{"compound": "Ta2O5", "space_group": "I4/mmm", "method": "PBEsol", "structural energy difference relative to the Pmm2 form [meV/atom]": 120.2}
{"compound": "HfO6Pb2Ti", "space_group": "P4mm, #99", "method": "rev-vdW-DF2", "remark": "doubtful: it includes the strain energy of another functional's geometry", "structural energy difference relative to the Pmm2 form [meV/atom]": -6.13}
{"compound": "PZT 50/50", "space_group": "Pmm2, #25", "system": "initial structure: Pm", "method": "PBEsol+U", "structural energy difference relative to the Pmm2 form [meV/atom]": 0.00}
{"compound": "O6Sr2TiZr", "space_group": "P4mm, #99", "method": "PBEsol", "structural energy difference relative to the Pmm2 form [meV/atom]": 2.24}
{"compound": "N2NbTi", "space_group": "P4/mmm, #123", "method": "rSCAN", "remark": "doubtful: it includes the strain energy of another functional's geometry", "structural energy difference relative to the Pmm2 form [meV/atom]": -90.92}
{"compound": "O6SnSr2Zr", "space_group": "Fm-3m, #225", "method": "rigid-ion Morse (force field)", "remark": "doubtful", "structural energy difference relative to the Pmm2 form [meV/atom]": -3.79}